PBEsol run on RbLi₂F₃ [Immm, No. 71] finished: enthalpy of formation = -2.84 eV per atom
r2SCAN+SOC run on LiLaRhSi₂ [F222, No. 22] finished: density of electronic states g(E) within roughly 0.4 eV on either side of the Fermi level = 0.549 states/eV per atom